Crystal & Symmetry & Method & Total energy with respect to the C2/c structure [meV/atom] \\
\hline
alpha-cristobalite SiO2 & P41212 & SevenNet-0 (machine-learned potential) & -9.03 \\